Calculations on a neutral H interstitial in InAlO3 (R3c) (40-atom cell) with GGA-PBE yield a maximum host-atom displacement Δr_max of 0.154 Å. Calculations on the Sb_i^0 defect in PbSb2O6-type strontium metaantimonate (#162) (periodic cell with 27 atoms) with GGA-PBE yield a maximum host-atom displacement Δr_max of 2.014 Å. Calculations on a neutral H interstitial in PbSb2O6 (P-31m) (27-atom cell) with GGA-PBE yield a maximum host-atom displacement Δr_max of 0.268 Å. Calculations on the N_i^0 defect in intermetallic MnCoNi6 (#123) (periodic cell with 32 atoms) with GGA-PBEsol yield a maximum host-atom displacement Δr_max of 0.098 Å. Calculations on the V_O^0 defect (4-fold site) in Ba2CaWO6 (barium calcium tungstate) (#87) (periodic cell with 30 atoms) with DFT-LDA yield a maximum host-atom displacement Δr_max of 0.269 Å. With GGA-PBE, we obtain for the V_N^0 defect (site 1 of 2) in β-NaFeO2-type magnesium silicon nitride (periodic cell with 32 atoms) a maximum host-atom displacement Δr_max of 0.155 Å. With GGA-PBEsol, we obtain for the V_O^0 defect (next to 1 W) in tungsten molybdenum oxide (WMoO6) (#103) (periodic cell with 32 atoms) (remark: doubtful) a maximum host-atom displacement Δr_max of 0.598 Å. Calculations on a neutral H interstitial in CdZnSSe (P3m1) (36-atom cell) with GGA-PBE yield a maximum host-atom displacement Δr_max of 1.407 Å. Calculations on the H_i^0 defect in tellurium-I (periodic cell with 27 atoms) with GGA-PBEsol yield a maximum host-atom displacement Δr_max of 0.370 Å. With PBE+D3(BJ), we obtain for a neutral S interstitial in In2Ga2S3Se (P3m1) (32-atom cell) a maximum host-atom displacement Δr_max of 1.078 Å. Calculations on the Zr_i^0 defect in Pb2ZrTiO6 (PZT 50/50) (#107) (periodic cell with 30 atoms) with GGA-PBE yield a maximum host-atom displacement Δr_max of 1.187 Å. With DFT-LDA, we obtain for the Ni_i^0 defect in lanthanum nickel silicide (LaNiSi) (#109) (periodic cell with 30 atoms) a maximum host-atom displacement Δr_max of 0.380 Å. With GGA-PBEsol, we obtain for the Ge_i^0 defect in Ge7Si3 (#8) (periodic cell with 30 atoms) a maximum host-atom displacement Δr_max of 1.471 Å. With PBE+D3(BJ), we obtain for the O_i^0 defect in NbW3S2Se6 (#1) (periodic cell with 24 atoms) a maximum host-atom displacement Δr_max of 0.109 Å. With GGA-PBE, we obtain for the N_i^0 defect in alpha-manganese(II) telluride (periodic cell with 36 atoms) a maximum host-atom displacement Δr_max of 0.835 Å. Calculations on a neutral N interstitial in ScInAlN3 (P3m1) (24-atom cell) with GGA-PBE yield a maximum host-atom displacement Δr_max of 0.568 Å.